First-principles data

ScCuSi (space group P-62m), (10-10) surface, ending in half a plane of Cu over Si and, on the other side, ending in half a plane of Cu over ScCuSi by r²SCAN → mean E_surf 1.89 J m-2, average isotropic surface stress (positive = tensile) 0.8 N/m
RhY2Si3(0001) surface (space group P63/mmc, No. 194), terminated by half a layer of Y over Rh by r²SCAN → mean E_surf 1.84 J m-2, average isotropic surface stress (positive = tensile) -0.2 N/m
Ru3W(0 1 1) surface (space group Pmm2, No. 25), terminated by Ru over Ru and W and, on the other side, terminated by Ru over W by r²SCAN → mean E_surf 3.26 J m-2, average isotropic surface stress (positive = tensile) 4.1 N/m
CdZnTeSe (space group R3m), (01-18) surface, ending in half a plane of CdSe over ZnTe by r2SCAN+rVV10 → mean E_surf 0.52 J m-2, filled surface-state level above E_v 0.55 eV, average isotropic surface stress (positive = tensile) 0.2 N/m